DFT results

| Crystal | Symmetry | Method | Magnetization M [μ_B/atom] |
|---|---|---|---|
| Li2NiAlO4 | #15 | r2SCAN+U | 0.00 |